DFT results

crystal & system & functional & remark & infrared intensity per cell, sum of the two in-plane polarizations [km/mol] \\
\hline
α-cristobalite SiO2(101) with 4.9 single silanols per nm² & band of the Si-O stretch of OH bonded to Si (mixed with the motion of the slab's own bonds; the lower in wavenumber of 2 such; one mode per cell) at the reacting site before the step O-HfCl3* + H2O → O-HfCl2(OH)* + HCl (earlier: HfCl4 binds at O-H and loses Cl as HCl), 1.6 nm² cell & DFT (PBEsol) & not checked against measurements; rough, from few k-points & 31 \\